sulvanite Cu3VS4 (P-43m) / PET-OMat-S (machine-learned potential) / formation enthalpy -0.62 eV/atom
CuPt-ordered Ga2PAs (R3m) / SevenNet-0+D3(BJ) (machine-learned potential) / formation enthalpy -0.36 eV/atom